AlIn2As3 [C2]; DFT (PBEsol); bulk modulus K: 61 GPa
Zn5Lu6Si [Cmmm]; MACE-MPA-0 (machine-learned potential); bulk modulus K: 65 GPa
Al2Ga2B3As7 [I-4m2]; DFT (PBEsol); bulk modulus K: 91 GPa
Sn4PbS5 [I4]; DFT (PBEsol); bulk modulus K: 48 GPa
RhMo2Ta3 [P4/mmm]; MACE-MPA-0 (machine-learned potential); bulk modulus K: 251 GPa
Nb8SnAu3C4 [Imm2]; PET-OMat-S (machine-learned potential); bulk modulus K: 170 GPa
mercury selenide (HgSe) [Pnma]; PET-OMat-S+D3(BJ) (machine-learned potential); bulk modulus K: 23 GPa; vs measured: HgSe (zincblende, F-43m): bulk modulus 50 GPa
ScRa2SbO6 [Fm-3m]; DFT (PBEsol); bulk modulus K: 146 GPa